First-principles data

triclinic MgTiO3 (magnesium metatitanate) [P-1], (100) facet, 10.0-Å-thick slab; DFT-HSE06; electron affinity (EA): 1.33 eV
orthorhombic GaAl2As3 [Pmn2_1], (100) facet, 4.0-Å-thick slab; DFT (LDA); electron affinity (EA): 3.76 eV
tetragonal RbNa2SbO4 [I-42m], (100) facet, 11.9-Å-thick slab; DFT-r2SCAN; electron affinity (EA): 3.54 eV
TlGeSbBr6 [P312], (11-20) surface, 14.3 Å film; N12; electron affinity (EA): 3.58 eV
orthorhombic Ag3AsS4 (silver tetrathioarsenate) [Pmn2_1], (100) facet, 3.9-Å-thick slab; MS0; electron affinity (EA): 3.66 eV
GeSSe [P21/c], sheet, 1 layer; SCAN+rVV10; electron affinity (EA): 3.71 eV
monoclinic Ba2N2At [C2/c], (010) facet, 8.8-Å-thick slab; DFT-r2SCAN; electron affinity (EA): 1.79 eV
SrHOI [Pnma], (010) surface, 4.2 Å film; DFT-PBEsol; electron affinity (EA): 1.90 eV
CoCl3, neutral Cl vacancy in a sheet, 32-atom cell; mBEEF (remark: doubtful); electron affinity (EA): 6.82 eV
rhombohedral Bi2Te3 [R-3m], sheet, 3 layers; DFT-HSE06; electron affinity (EA): 4.43 eV; vs experiment: Bi2Te3 (R-3m): electron affinity = 5.2 eV
hexagonal Ta3TeI7 [P6_3mc], two-dimensional crystal, 2-layer stack; HISS+SOC (remark: doubtful); electron affinity (EA): 5.00 eV
Sr2Sc2O5 [C2/m], (010) surface, 8.2 Å film; DFT-r2SCAN; electron affinity (EA): 1.03 eV